Calculated properties

formula	case	method	remark	shortest interfacial Ni–Al bond, adsorbate Ni to surface Al [Å]	nearest-neighbor distance from adsorbate Ni to surface Ni [Å]	shortest interfacial O–Al bond, adsorbate O to surface Al [Å]	longest C–C bond in the adsorbed species [Å]	maximum Ni-O bond length within the adsorbate [Å]	maximum C-O bond length within the adsorbate [Å]
Ni(acac) adsorbed on Al/Ni-terminated NiAl(110) precovered with 6.4 O per nm²	0.94 nm² cell, acac: acetylacetonate	rev-vdW-DF2	the surface itself rearranges; the search may have missed a lower arrangement of the layer	2.30	2.40	1.86	1.50	2.04	1.32